Calculated properties

Calculations on trigonal Pb6SeTe5 in P-3m1 with DFT-LDA yield a computed largest eigenvalue gap in the neighborhood of the Fermi level of 0.498 eV and a computed gap between the highest occupied and lowest unoccupied levels of 0.498 eV.
With DFT (PBEsol), we obtain for silicon-site gallium (Ga_Si) in sinoite (Si2N2O) (1/12 substitution) (remark: doubtful) a total spin moment per cell of 0.260 μ_B and a largest single-site spin moment (m_max) of 0.030 μ_B.